Task: estimate the r²SCAN+rVV10 result for a short-circuited Pt(111)/wurtzite Al<sub>0.67</sub>Sc<sub>0.33</sub>N(0001)/Pt(111) capacitor (8 cation planes thick, ordered alloy with zigzag chains of the rarer cation, fcc Pt strained to fit the film, single domain, with 1/3 O added for each outermost cation at its top interface, polarized toward the top interface, at the interface that the polarization points away from) (remark: not checked against measurements; an interface reacted).
Answer: areal density of Al(film)–Pt(electrode) contacts 21.7 per nm², shortest distance from a film aluminum atom to an electrode platinum atom 2.99 angstrom and average Al(film)–Pt(electrode) bond length 3.04 angstrom